DyMnSb₂ in P4/nmm was studied in DFT-r2SCAN, where its electronic density of states near the Fermi level (within about 0.2 eV) equals 1.204 states/eV per atom, its spin polarisation near the Fermi level equals -49.44 % and its highest spin magnetic moment among all atomic sites equals 4.578 μB. Within DFT-PBEsol, Pb2IrO4 in P4/mmm (on the lattice of Ba2IrO4) is found to have an electronic density of states near the Fermi level (within about 0.4 eV) of 0.491 states/eV per atom and a highest spin magnetic moment among all atomic sites of 1.417 μB.